Simulation summary

boron interstitial in the subsurface region of Rh(100), 1.7 B atoms/nm², most stable site up to 2.15 Å deep
functional: rev-vdW-DF2
z(B) − z(top atoms of clean surface): -1.64 Å
distance from the boron atom to its nearest rhodium neighbor: 1.96 Å
B Bader charge: 0.39 e

atomic B on the Al-terminated γ-TiAl(110) surface, indices of the four-atom cell, 1.5 B atoms/nm², most stable site
functional: rev-vdW-DF2
z(B) − z(top atoms of clean surface): 0.30 Å
distance from the boron atom to its nearest aluminum neighbor: 2.12 Å
distance from the boron atom to its nearest titanium neighbor: 2.13 Å
B Bader charge: -1.89 e